Calculations on NiS (space group P42/m) with RPBE (remark: doubtful) yield a DOS near EF (about ±0.4 eV) of 0.570 states/eV per atom.